Computed values

A neutral vacant selenium site (Va_Se) (site 7 of 7) in a sheet of ordered SnS₀.₂₅Se₁.₇₅ (vs. pure elements, 36 atoms/cell) was studied in PBE (remark: doubtful), where its defect formation energy equals 1.13 eV.